Calculated properties

trigonal InGaAl2P4 (P3m1, no. 156) (ordering with P3m1 symmetry, 20% of pairs unlike) was studied in GGA-PBEsol, where its lattice parameter a equals 3.923 Å, its c lattice constant equals 12.93 Å, its calculated density equals 3.492 g/cm³ and its average nearest-neighbor distance equals 2.385 Å.

rhombohedral Al2TeSe (R3m, no. 160) was studied in optB88-vdW, where its elastic stiffness coefficient c33 equals 44.10 GPa and its elastic stiffness coefficient c44 equals 13.80 GPa.